First-principles data

ScSeCl (space group Pmmn) | EV93 | calculated smallest valence-to-conduction band gap at the same k-point: 1.735 eV
monoclinic Hf2Pt2S3Se5 (space group Cm) | HSE06+D3 | calculated smallest valence-to-conduction band gap at the same k-point: 1.264 eV
(10-11) ilmenite-type MgTiO3 surface, 12.5 Å film | DFT-HSE06 | calculated smallest valence-to-conduction band gap at the same k-point: 5.205 eV; vs observed: bulk MgTiO3 (geikielite, R-3): band gap = 3.7 eV
monoclinic WMoS3Se (space group P2/m) | HSE12s | calculated smallest valence-to-conduction band gap at the same k-point: 1.815 eV
(100) tetragonal Mg3SnSe4 surface (space group I-42m), 15.4 Å film | DFT-PBEsol (remark: doubtful: the gap is so narrow that the bands may be crossed or inverted) | calculated smallest valence-to-conduction band gap at the same k-point: 0.087 eV
rhombohedral Zr3TiS8 (space group R-3m) | GW (G₀W₀@r²SCAN) | calculated smallest valence-to-conduction band gap at the same k-point: 1.564 eV
MgZn2F6 (space group P-31m), (10-10) surface, 13.3 Å film | HSEsol | calculated smallest valence-to-conduction band gap at the same k-point: 6.782 eV
(010) monoclinic InGaPSb surface (space group Cm), 6.3 Å film | DFT-PBEsol | calculated smallest valence-to-conduction band gap at the same k-point: 0.431 eV
(100) monoclinic CaAuBiSe3 surface (space group P2_1/m), 15.1 Å film | DFT-HSE06 | calculated smallest valence-to-conduction band gap at the same k-point: 1.147 eV
(010) monoclinic Sn2Ge3Te5 surface (space group Cm), 6.4 Å film | HISS | calculated smallest valence-to-conduction band gap at the same k-point: 0.712 eV
HgZn2S2Se (space group R3m), (11-20) surface, 3.9 Å film | HISS | calculated smallest valence-to-conduction band gap at the same k-point: 3.635 eV
monoclinic CrP4 (space group C2/c) | HISS (remark: doubtful) | calculated smallest valence-to-conduction band gap at the same k-point: 0.869 eV